1. Al(CH$_3$)Cl$_2$ on Al-terminated NiAl(100): detailed balance with unit sticking on r2SCAN+rVV10//rev-vdW-DF2 (remark: the same calculation in rev-vdW-DF2 missed its lab check on binding energies) log₁₀ of the desorption rate coefficient in s⁻¹ at 200 °C -11.3, log₁₀ of the desorption rate coefficient in s⁻¹ at 300 °C -6.4, log₁₀ of the desorption rate coefficient in s⁻¹ at 400 °C -3.0
2. the aqueous cleavage of the Si-Ge bond of SiH3-GeH3 (a cluster model of SiGe) by F⁻ with NH4⁺, 3 further explicit waters, etchant at 1 mol/L, its parts already together, associative path: ωB97M-V/SMD//B3LYP-D4 (remark: this method missed its lab check; ωB97M-V's barriers for Ge and SiGe are far above those from measured etch rates) activation free energy at 25 °C (largest rise from the reactants or any earlier minimum) 73.7 kJ/mol, log10 of the per-bond transition state theory rate in s⁻¹ at 25 °C with 1 M preformed etchant complex -0.1
3. AlMe2(OiPr) adsorbed on a free monolayer of WS2, coverage 0.72 per nm², intact: rev-vdW-DF2//r2SCAN+rVV10 (remark: not checked against measurements; counts from the monomer, though the vapour can be largely dimers) E$_{ads}$ (negative for stable adsorption) -0.62 eV
4. Ir(Me-amd)(CO) adsorbed on Si-terminated IrSi(011) (axes b < a < c) precovered with 15.3 Si per nm², 1.57 nm² cell, Me-amd: N,N'-dimethylacetamidinate: rev-vdW-DF2 (remark: the surface itself rearranges; the layer is metastable) nearest surface Si distance from adsorbate Ir 2.39 Å, nearest surface Si distance from adsorbate N 1.81 Å, max. C-N bond length (adsorbate) 1.47 Å, C-C bond length of the adsorbed species 1.50 Å, Ir-N bond length of the adsorbed species 2.18 Å, Ir-C bond length of the adsorbed species 1.90 Å
5. hydroxylated rutile SnO$_2$(110) with 4.7 on-top OH and 4.7 bridging OH per square nanometre, reaction O-H* + Sn(hmds)2 → O-Sn(hmds)* + SiMe3(NHSiMe3) (first ligand exchange; hmds = bis(trimethylsilyl)amido), 1.29 nm² simulation cell: r2SCAN+rVV10 (remark: not checked against measurements; other bonds change too; sensitive to the slab's thickness) overall reaction energy, from separated reactants to separated products -0.87 eV, reaction energy from separated reactants to adsorbed products, before desorption -1.74 eV, desorption energy of the volatile product 0.86 eV
6. Mo(C6H6) adsorbed on Mo(110) precovered with 11.4 O per nm², 1.75 nm² cell: r2SCAN+rVV10//rev-vdW-DF2 (remark: the same calculation in rev-vdW-DF2 missed its lab check on clean surfaces; the layer rearranges into a higher form than its reference, and a lower one may exist; an adsorbate's ring lies on the surface, and has nearly left its metal; the layer has a lower arrangement that the search missed; the clean surface was searched harder than the layer; the clean surface's cell may differ in width; it binds differently on the clean surface) adsorption energy relative to that on the clean surface (positive = destabilized) 1.15 eV
7. α-Al$_2$O$_3$(0001), initially bare, with O replaced by 2 F at 7.3 per nm², recoil ejection of AlF from the surface, collective outward surface-normal recoil of 8.921 eV on AlF with its co-shared ligands, 2 Al-O, 3 Al-F and 1 F-Al substrate bonds, Al 1.30 Å below the highest atom, 1.37 nm² cell, 0 K, one trajectory, ejecta = kicked atoms and ligands that came along, less those that separated: r2SCAN molecular dynamics (remark: may be off, as the trajectory didn't conserve energy well) fragment rise at 8.88 fs 0.52 Å, fragment rise at 19.06 fs 1.02 Å, fragment rise at 31.86 fs 1.53 Å, fragment rise at 47.88 fs 2.04 Å, fragment rise at 64.65 fs 2.51 Å, fragment rise at 84.25 fs 3.01 Å
8. diamond cubic Si (Fd-3m), S on Si's site next to Te on Si's site, net spin 0 μB at charge +2 and 1 μB at charge +1: HSE06 charge-state transition level (+2/+1) referenced to the VBM 0.80 eV, charge-state transition level (+2/+1) under the CBM 0.33 eV
9. amorphous indium-zinc oxide (2:1 In:Zn), In atom (bonded to 5 O; to 6 O without the defect; 2.86 Å from the defect) at interstitial H (charge +1; as a hydroxyl; nearest metals Zn at 2.4 Å, In at 2.8 Å, In at 2.8 Å, In at 2.9 Å and In at 3.2 Å): LAK on r2SCAN geometries (remark: such values missed their lab check, which had only other elements; a learned potential made the glass) ¹¹⁵In nuclear quadrupole coupling constant (C_Q) -267 MHz
10. fivefold-coordinated site on GaF$_3$(01$\bar{1}$2), ligand transfer F* + SOCl2 → Cl* + SOFCl, which hands Cl to a top Ga atom (originally bonded to 5 F), in-plane supercell area: 2.01 nm2: r2SCAN+rVV10 change in zero-point energy from the adsorbed state to the transition state -0.02 eV, zero-point energy correction to the transition-state energy, relative to the separated reactants 0.02 eV, zero-point energy contribution to the adsorption energy prior to reaction 0.04 eV
11. ZrO$_2$ (polar orthorhombic, No. 29) doped with Ta on 6.25% of cation sites and N on 3.12% of anion sites, zero stress, one Zr$_{30}$Ta$_2$O$_{62}$N$_2$ special quasirandom structure (SQS): r2SCAN+rVV10 mean interatomic distance from N to its bonded neighbors 2.106 Å
12. reaction Si(OH)$_2$(NH$_2$)(NHSiH$_3$) + H$_2$O$_2$ → SiH$_3$(NH$_2$) + Si(OH)$_2$(NH$_2$)(OOH) in aqueous solution, in pure water, 1 M undissociated molecules, continuum solvation only: DLPNO-CCSD(T)/CBS//B3LYP-D4 plus ωB97M-V/SMD solvation (remark: checked against only a few measurements) reaction free energy at 25 °C -17.2 kJ/mol
13. Co (No. 225), Sn impurity on the (111) surface, substitutional Sn in the topmost Co layer at the base of a close-packed step (type B, triangular microfacet), Sn–Sn spacing 7.3 Å along the step, unreconstructed vicinal (332) with 11.3 Å terraces: r2SCAN+rVV10 on rescaled PBEsol geometries Sn magnetic moment 0.1 μ_B
14. amorphous indium-gallium oxide (1:5 In:Ga), O atom (bonded to 1 In and 2 Ga; 3.31 Å from the defect) at an O vacancy with one H 2.8 Å away (charge -1; as H on metal; the missing O was bonded to 3 Ga; the metals nearest to the vacant site are Ga at 1.5 Å, Ga at 1.7 Å, Ga at 2.2 Å, Ga at 3.2 Å and Ga at 3.3 Å): LAK on r2SCAN geometries (remark: such values missed their lab check; a learned potential made the glass; metals trap two of the electrons, and in HSE06 such forms are almost never as stable as charge +1) ¹⁷O C_Q 6.24 MHz
15. amorphous Ta$_2$O$_5$ with a surface OH density of 4.7 nm⁻², C atom (in C4H10Al; bonded to 3 H and C; C-C 1.54 Å) of the adsorbed product of the step O-H* + AlEt3 → O-AlEt2* + C2H6, 0.79 nm⁻² coverage: PBEsol ΔSCF on r2SCAN+rVV10 geometries (remark: not checked against measurements; one small patch, and a learned potential made the glass; the surface is metastable, as it has a lower form; the product may have lower forms) E$_B$(C 1s) − E$_B$(C 1s of C bonded to 3 H and C in gaseous AlEt3) -1.66 eV
16. HfC (No. 225), lanthanum diffusion by exchange with a vacancy, replacing hafnium, with a hafnium-site vacancy as its partner: r²SCAN (remark: this method missed its lab check; an upper bound; a lower path may be missing) activation energy of diffusion at a fixed vacancy concentration 2.51 eV
17. amorphous indium-gallium oxide (1:1 In:Ga), Ga atom (bonded to 5 O; to 4 O without the defect; 2.49 Å from the defect) at interstitial H (charge +1; as a hydroxyl; nearest metals Ga at 2.5 Å, In at 2.6 Å, Ga at 2.6 Å, Ga at 2.7 Å and In at 2.8 Å): LAK on r2SCAN geometries (remark: such values missed their lab check; a learned potential made the glass; includes a lasting rearrangement of the glass) ⁷¹Ga quadrupole coupling constant (C_Q) 17.0 MHz
18. amorphous indium-gallium oxide (2:1 In:Ga), O atom (bonded to 2 In and 1 Ga; 2.60 Å from the defect) at an O vacancy holding one H (charge -1; as H on metal; the missing O was bonded to 2 In and 2 Ga; nearest metals In at 1.9 Å, Ga at 1.9 Å, Ga at 2.1 Å, In at 2.6 Å and Ga at 3.5 Å): HSE06 on r2SCAN geometries (remark: such values missed their lab check; a learned potential made the glass; metals trap two of the electrons, and in HSE06 such forms are almost never as stable as charge +1) ¹⁷O C_Q 5.11 MHz
19. OsAl (No. 221), suspended 1.47 nm diameter [100]-oriented nanowire, periodic Al$_{19}$Os$_{19}$ cell of 38 atoms, current parallel to the wire, at 300 K: PBEsol on rescaled r2SCAN geometries (remark: not checked against measurements; functionals differ widely on its moments) ballistic-limit conductance (chemical potential shift Δμ = -0.2 eV) 22.9 G₀, ballistic-limit conductance (chemical potential shift Δμ = -0.1 eV) 19.8 G₀, ballistic-limit conductance (chemical potential shift Δμ = +0.1 eV) 17.7 G₀, ballistic-limit conductance (chemical potential shift Δμ = +0.2 eV) 16.9 G₀
20. gaseous NbF3, name: niobium trifluoride: binary-encounter-Bethe (BEB) theory on Hartree-Fock orbitals with an ωB97M-V threshold (remark: not checked against measurements; a ground state's spin is unsure) total ionisation cross section σ$_{ion}$ for 10 eV electrons 0.0728 Å², total ionisation cross section σ$_{ion}$ for 12 eV electrons 0.276 Å²
21. the reaction OH* → H* + O* on Ni/Si-terminated NiSi(111) precovered with 13.0 O per nm², 1.16 nm² cell: optB88-vdW//rev-vdW-DF2 (remark: the same calculation in rev-vdW-DF2 missed its lab check on clean surfaces' barriers; the surface itself rearranges; the layer rearranges into a lower form than its reference; an adsorbed state may be short-lived; the layer has a lower arrangement that the search missed; may include a further rebuilding of the surface) E$_a$,rev (from separately adsorbed products) 1.22 eV
22. B1 MgO, point defect Mn$_{Mg}$, charge +1, spin 2, about D4h symmetry, nucleus: Mg with 6 O at 2.07 to 2.11 Å, 4.24 Å from the atom with the most spin, mean of 2 alike: r2SCAN on HSE06 geometries e²qQ/h for ²⁵Mg -1.94 MHz, spin density integrated over the atom's Voronoi cell 0.006 electrons
23. baddeleyite (ZrO$_2$), Si$_{Zr}$–Si$_{Zr}$ complex, charge 0, C1 symmetry, local vibrational mode: the 2nd highest of 3: r²SCAN E$_{kin}$(atom)/E$_{kin}$(mode) for the defect Si closer to its nearest O 0.37, mode kinetic energy fraction on O at 1.65 Å from the defect Si atom (higher value of 2 such neighbors) 0.21, fraction of the mode's kinetic energy on one O atom 1.67 Å from the defect Si atom 0.21, fraction of the mode's kinetic energy on one O atom 1.66 Å from the defect Si atom 0.06, KE(O)/KE(mode) for O at 1.65 Å from defect Si (lower ratio of 2 such atoms) 0.04, fraction of the mode's kinetic energy on one O atom 1.76 Å from the defect Si atom 0.02
24. ligand-exchange pathway from SiBr$_4$ + SiH(CH$_3$)$_3$ to SiHBr$_3$ + SiBr(CH$_3$)$_3$ in the gas phase: CCSD(T)//ωB97X-D3(BJ) (remark: not checked against measurements) reaction enthalpy ΔH$_r$ (298 K) -31.8 kJ/mol